DFT results

formula & system & theory & remark & net growth per cycle (GPC) of Ru at 100 °C [atoms/nm²] & net growth per cycle (GPC) of Ru at 200 °C [atoms/nm²] \\
\hline
thermal ALD of Ru on Ru(0001) from Ru(acac)3, then Al(CH3)3 & doses: 10 Pa for 2 s then 100 Pa for 10 s, with 5 s purges, acac: acetylacetonate & a mean-field microkinetic model on RPBE//rev-vdW-DF2 (worse than guessing on published processes) & this model missed its lab check; the model has no sink for the precursor's carbon, so any that stays limits growth; no growth of Ru, with solid C favoured; that may be false, as this functional puts deposition too far uphill & 0.00 & 0.00 \\